Computed values

r2SCAN+rVV10 predicts that near-interface oxygen vacancy in a-HfO$_{2}$/a-InGaZn$_{4}$O$_{7}$ (6.6 Å into the amorphous InGaZn4O7 from interface 2, total charge 0, reaction: the O vacancy + H2 → 2 H on its cations) (remark: one path at one site in one model; not checked against measurements) has an energy of the initial state relative to the neutral site alone and H2 in the gas of 0.71 eV, an energy of the transition state relative to the neutral site alone and H2 in the gas of 1.52 eV and an energy of the final state relative to the neutral site alone and H2 in the gas of 0.25 eV.